Simulation summary

Calculations on Fm-3m Cu(111) on Pbca ZnAs(001), fit 3 with r2SCAN+rVV10 yield a d_min (film–substrate) of 2.39 Å and a dipole-induced potential shift at the interface of 0.298 eV.
With HSE06 with r2SCAN's spin-orbit shift, we obtain for 1L-MgAl₂S₄/1L-MoSi₂N₄ a calculated energy gap of MoSi₂N₄ of 2.40 eV and a calculated energy gap of MgAl₂S₄ of 3.02 eV.
With r2SCAN+rVV10, we obtain for P42/mnm GeO2(110) on Ibam SiSe2(010) an interface separation energy of 0.308 J/m^2, a d_min (film–substrate) of 3.23 Å and a dipole-induced potential shift at the interface of 0.264 eV.
Calculations on a NiSi (011)/HgCdTe₂ (001) [zincblende (100)] stack with r2SCAN+rVV10 yield a d_min (film–substrate) of 2.47 Å and a dipole-induced potential shift at the interface of 0.498 eV.
With r2SCAN+rVV10, we obtain for a Ru (0001)/Cu₂ZnSiS₄ (010) stack a d_min (film–substrate) of 2.38 Å and a dipole-induced potential shift at the interface of 0.908 eV.
Calculations on Pnna GeAsSe(001) on Pna21 ZnSiN2(010) with r2SCAN+rVV10 yield an interface separation energy of 0.649 J/m^2, a d_min (film–substrate) of 2.55 Å and a dipole-induced potential shift at the interface of -1.01 eV.
With r2SCAN+rVV10, we obtain for Pbcn W2C(010) on P-6m2 WC(11-20) an interface separation energy of 5.82 J/m^2, a d_min (film–substrate) of 2.07 Å and a Φ(W₂C) − Φ(WC) of -0.0602 eV.
Calculations on the CdTe (100)/MgO (100) interface with r2SCAN+rVV10 with HSE06 band edges yield a valence band step from MgO to CdTe of 2.44 eV and a conduction band step from MgO to CdTe of -2.96 eV.